Computed values

[HSE06] tetragonal Zn2OS (I-42d), (110)-oriented surface, 3.5 Å thick film: mean distance to the nearest neighbour = 1.968 Å, distance between the film's outermost nuclei = 2.618 Å, shortest distance between two atoms = 1.874 Å
[PBEsol] CuGa2Te4, (101) film, about 10 Å thick (on the ordered crystal's own axes), with S for the outermost Te: mean distance to the nearest neighbour = 2.419 Å, height between the outermost atoms = 8.615 Å, distance from a replaced site to the nearest atom of the rest of the film = 2.163 Å
[PBEsol] IrNi3B2, (100) film, t_film ≈ 11 Å, surface ∥ parent {111}_cubic, outermost Ir → Co: mean distance to the nearest neighbour = 2.054 Å, height between the outermost atoms = 9.567 Å, distance from a replaced site to the nearest atom of the rest of the film = 2.077 Å
[HSE06] trigonal Ca3N2 (tricalcium dinitride) (P-3m1), (10-11)-oriented surface, 8.9 Å thick film: mean distance to the nearest neighbour = 2.374 Å, distance between the film's outermost nuclei = 8.002 Å, shortest distance between two atoms = 2.285 Å
[r2SCAN] orthorhombic Ba3In2Ge2 (Immm), (010)-oriented surface, 10.1 Å thick film: mean distance to the nearest neighbour = 3.009 Å, distance between the film's outermost nuclei = 8.292 Å, shortest distance between two atoms = 2.690 Å
[PBEsol] Ni2AgSn, (100) film, approximately 9 Å in thickness, {0001}-oriented in the parent hexagonal frame, bismuth in place of the outermost tin: mean distance to the nearest neighbour = 2.571 Å, height between the outermost atoms = 7.575 Å, distance from a replaced site to the nearest atom of the rest of the film = 2.759 Å
[HSE06] orthorhombic Li2TlCl3 (Immm), (010)-oriented surface, 5.1 Å thick film: mean distance to the nearest neighbour = 2.496 Å, distance between the film's outermost nuclei = 2.870 Å, shortest distance between two atoms = 2.370 Å
[r2SCAN] hexagonal BaCuSi (P-6m2), (11-20)-oriented surface, 12.3 Å thick film: mean distance to the nearest neighbour = 2.666 Å, distance between the film's outermost nuclei = 10.80 Å, shortest distance between two atoms = 2.279 Å
[r2SCAN] monoclinic Cu2HgGeSTe3 (Cm), (010)-oriented surface, 12.7 Å thick film: mean distance to the nearest neighbour = 2.417 Å, distance between the film's outermost nuclei = 13.00 Å, shortest distance between two atoms = 2.135 Å
[r²SCAN+D3(BJ)] V3S2 (I4/mmm), sheet, 3 layers: mean distance to the nearest neighbour = 2.397 Å, height between the outermost atoms = 20.06 Å, mean spacing of the layers = 7.581 Å
[HSE06+D3] LiScI4 (C2/m), sheet, 1 layer: mean distance to the nearest neighbour = 2.882 Å, height between the outermost atoms = 3.415 Å, lattice constant a = 4.168 Å, lattice constant b = 7.248 Å
[r2SCAN] MgIn8 (I4/mmm), (001) surface, 4.9 Å film: mean distance to the nearest neighbour = 3.158 Å, distance between the film's outermost nuclei = 2.551 Å, shortest distance between two atoms = 3.120 Å
[PBEsol] Ni5Si (Cmmm), (010) surface, 10.2 Å film: mean distance to the nearest neighbour = 2.386 Å, distance between the film's outermost nuclei = 8.350 Å, shortest distance between two atoms = 2.366 Å
[r2SCAN] ZrAu (P4/nmm), (100) surface, 12.3 Å film: mean distance to the nearest neighbour = 2.816 Å, distance between the film's outermost nuclei = 10.52 Å, shortest distance between two atoms = 2.763 Å
[HSE06] monoclinic K2S2O5 (P21/m), (010)-oriented surface, 6.1 Å thick film: mean distance to the nearest neighbour = 1.733 Å, distance between the film's outermost nuclei = 5.282 Å, shortest distance between two atoms = 1.455 Å
[r2SCAN] L21 ScCu2Al, (110)-oriented surface, 4.3 Å thick film: mean distance to the nearest neighbour = 2.533 Å, distance between the film's outermost nuclei = 2.691 Å, shortest distance between two atoms = 2.495 Å
[PBEsol] Pt3Pd2, (110) film, t_film ≈ 8 Å, surface ∥ parent {100}_cubic, outermost Pd → Cu: mean distance to the nearest neighbour = 2.655 Å, height between the outermost atoms = 5.633 Å, distance from a replaced site to the nearest atom of the rest of the film = 2.640 Å
[r2SCAN] rhombohedral Mg3Bi2 (trimagnesium dibismuthide) (R-3c), (0001)-oriented surface, 8.6 Å thick film: mean distance to the nearest neighbour = 2.905 Å, distance between the film's outermost nuclei = 6.545 Å, shortest distance between two atoms = 2.884 Å
[r2SCAN] rhombohedral SrMg2Rh (R3m), (11-20)-oriented surface, 4.6 Å thick film: mean distance to the nearest neighbour = 2.649 Å, distance between the film's outermost nuclei = 3.134 Å, shortest distance between two atoms = 2.541 Å
[r2SCAN] La3GaO (P4/mmm), (110) surface, 10.7 Å film: mean distance to the nearest neighbour = 2.609 Å, distance between the film's outermost nuclei = 8.532 Å, shortest distance between two atoms = 2.401 Å
[HSE06] tetragonal NaAuC2 (P4/mmm), (110)-oriented surface, 10.5 Å thick film: mean distance to the nearest neighbour = 1.794 Å, distance between the film's outermost nuclei = 8.179 Å, shortest distance between two atoms = 1.234 Å
[HSE06] Li2CaBr4 (C2/m), (110) surface, 8.1 Å film: mean distance to the nearest neighbour = 2.511 Å, distance between the film's outermost nuclei = 7.520 Å, shortest distance between two atoms = 2.384 Å
[r2SCAN] tetragonal CoTi2Ge2 (P4/mbm), (100)-oriented surface, 12.1 Å thick film: mean distance to the nearest neighbour = 2.415 Å, distance between the film's outermost nuclei = 11.49 Å, shortest distance between two atoms = 2.277 Å
[r2SCAN] triclinic KCl3 (potassium trichloride) (P-1), (001)-oriented surface, 15.2 Å thick film: mean distance to the nearest neighbour = 2.480 Å, distance between the film's outermost nuclei = 14.39 Å, shortest distance between two atoms = 2.128 Å